Simulation summary

formula; space group; case; theory; surface energy [J/m²]
Hf3SnC; Cmcm; (010) surface; PBEsol; 1.87